Simulation summary

| formula | space group | functional | remark | result |
|---|---|---|---|---|
| Ba3 S1 Te2 | I4/mmm | WC | - | hole mass (harmonic mean over directions) 0.389 m_e |
| ordered SrS0.8Se0.2 | C2/m | PBEsol | - | hole mass (harmonic mean over directions) 0.488 m_e; shear modulus (Hill average) 33.36 GPa; Young's modulus (Hill average) 82.28 GPa; Poisson's ratio (Hill average) 0.233; longitudinal speed of sound in a polycrystal 4.934 km/s |
| Ca1 Mg1 N4 Sr2 Zn2 | Amm2 | GLLB-SC | - | hole mass (harmonic mean over directions) 0.850 m_e |
| F1 La1 O3 Se1 | P-1 | r²SCAN+D4 | - | hole mass (harmonic mean over directions) 2.218 m_e |
| Cr1 F6 In1 Sn1 | P3 | TM | - | hole mass (harmonic mean over directions) 3.814 m_e; largest spin moment on one atom 2.808 μB |
| In1 P1 S3 | Cmc21 | TASK | - | hole mass (harmonic mean over directions) 0.588 m_e |
| Mo1 Nb2 O8 | Cm | r2SCAN | - | hole mass (harmonic mean over directions) 2.031 m_e; highest zone-centre vibration of the computed cell 955.8 cm⁻¹ |
| ordered Rb0.5K0.5AuSe0.75S0.25 | Imm2 | TASK | - | hole mass (harmonic mean over directions) 1.007 m_e |
| Na3 O8 P2 Sc1 | C2/m | PBEsol | - | hole mass (harmonic mean over directions) 2.940 m_e; shear modulus (Hill average) 40.50 GPa; Young's modulus (Hill average) 102.8 GPa; Poisson's ratio (Hill average) 0.270; longitudinal speed of sound in a polycrystal 6.496 km/s |
| Al2 N4 Sn1 Zn1 | I-42m | r²SCAN+SOC | - | hole mass (harmonic mean over directions) 0.485 m_e |
| Br6 Cd1 Rb1 Y1 | P312 | LDA | - | hole mass (harmonic mean over directions) 2.617 m_e |
| LiScTe2 | P3m1 | r2SCAN | - | hole mass (harmonic mean over directions) 0.312 m_e |
| Lu2 O2 Te1 | P-3m1 | AM05 | - | hole mass (harmonic mean over directions) 0.341 m_e |
| ScAlO3 | R-3c | WC | - | hole mass (harmonic mean over directions) 0.903 m_e |
| LiInF4 | Cmmm | PBEsol | - | hole mass (harmonic mean over directions) 1.722 m_e; shear modulus (Hill average) 27.59 GPa; Young's modulus (Hill average) 71.67 GPa; Poisson's ratio (Hill average) 0.299; longitudinal speed of sound in a polycrystal 4.623 km/s |
| ordered NaLi2As0.5Sb0.5 | Pmm2 | r2SCAN | - | hole mass (harmonic mean over directions) 0.396 m_e |
| Ba2PCl | R-3m | LDA | doubtful | hole mass (harmonic mean over directions) 1.056 m_e |
| Al4 As3 Ga2 P3 | P-4m2 | r2SCAN | - | hole mass (harmonic mean over directions) 0.296 m_e |
| Mg1 Se3 Zn2 | P3m1 | PBEsol | - | hole mass (harmonic mean over directions) 0.282 m_e; shear modulus (Hill average) 22.07 GPa; Young's modulus (Hill average) 58.86 GPa; elastic constant C11 95.06 GPa; elastic constant C12 42.99 GPa |
| ScNbO4 | P21/c | PBEsol | - | hole mass (harmonic mean over directions) 3.230 m_e; shear modulus (Hill average) 95.73 GPa; Young's modulus (Hill average) 247.6 GPa; highest zone-centre vibration of the computed cell 822.5 cm⁻¹; Poisson's ratio (Hill average) 0.293; longitudinal speed of sound in a polycrystal 8.307 km/s |
| Cd1 Li2 Sn1 Te4 | I-4 | PBEsol | - | hole mass (harmonic mean over directions) 0.333 m_e; shear modulus (Hill average) 9.43 GPa; Young's modulus (Hill average) 25.18 GPa; elastic constant C11 32.10 GPa; elastic constant C12 19.98 GPa; elastic constant C13 22.50 GPa |
| CsKFeGeTe4 | I222 | r2SCAN | doubtful | hole mass (harmonic mean over directions) 1.306 m_e |
| Be1 S2 Zn1 | Pmc21 | vdW-DF3-opt1 | - | hole mass (harmonic mean over directions) 0.573 m_e |
| Br1 C3 N1 | P21/m | LDA | doubtful: it relaxed to a cell whose proportions differ from the given one's by over 8% | hole mass (harmonic mean over directions) 1.143 m_e |